Simulation summary

α-cristobalite SiO$_2$(101) with a single-silanol density of 4.9 nm⁻², band of the symmetric C-H stretch of CH3 bonded to C (6 modes per cell) at the reacting site after the step O-H* + Hf(OiPr)4 → O-Hf(OiPr)3* + iPrOH, 1.6 nm² cell by rev-vdW-DF2 (remark: such values missed their lab check in r2SCAN+rVV10; the product may have lower forms) → intensity-weighted average harmonic wavenumber 2935 cm^-1